- Pb3Cd2Te5 [C2/m, No. 12], (100)-oriented surface, 19.2 Å film: DFT-PBEsol ionization energy 4.88 eV
- WS2, Se substituting for S in a sheet, 1 in 24: DFT-PBEsol (remark: doubtful) ionization energy 5.66 eV
- HfTiO4 [P2_1, No. 4], (100)-oriented surface, 9.9 Å film: PBE+U ionization energy 7.17 eV
- Ga2AlSb3 [Imm2, No. 44], (100)-oriented surface, 6.6 Å film: DFT (LDA) ionization energy 4.80 eV
- Ga8Se5S3, 2D slab: DFT-PBEsol (remark: doubtful) ionization energy 5.99 eV
- beta-BiF3, (010)-oriented surface, 7.2 Å film: PBE+D3 ionization energy 8.54 eV
- rutile GeO2 [P42/mnm], (001) surface, 4.3 Å film: DFT-PBE ionization energy 6.72 eV
- Hf2TiSnS8 [Cm, No. 8], 2D slab, 2 layers: PBE+D3(BJ) (remark: doubtful) ionization energy 6.35 eV
- Ga4PAs2Sb [Cm, No. 8], (010)-oriented surface, 8.2 Å film: DFT-PBE ionization energy 4.92 eV
- Si3C2Ge [Imm2], (100) surface, 9.6 Å film: DFT-PBEsol ionization energy 5.31 eV
- SnPbO2 [P4/nmm], sheet, 2 layers: DFT (LDA) ionization energy 5.51 eV
- GaSe, 2D slab, under -0.8% of biaxial strain in its plane: DFT-PBEsol ionization energy 5.92 eV
- Si, (001)-oriented surface, 10.9 Å film, hydrogen-capped: HSE06@PBE ionization energy 5.36 eV
- TaNbWSe4S2, 2D slab: DFT-PBEsol (remark: doubtful) ionization energy 5.59 eV
- orthorhombic MgSiN2, (100)-oriented surface, 13.3 Å film: DFT-PBE ionization energy 4.79 eV
- zincblende BP, (110)-oriented surface, 12.8 Å film: r2SCAN+D3(BJ) ionization energy 5.71 eV